First-principles data

Rb2 Se4 Sn1 Zn1 [I-42m] | r2SCAN meta-GGA | heat of formation -1.00 eV/atom